According to DFT-r2SCAN, CdHgTe2 [P-4m2] (remark: doubtful: it includes the strain energy of another functional's geometry) has an excess enthalpy over a mechanical mixture of F4̄3m HgTe and F4̄3m CdTe of 4.368 meV per atom.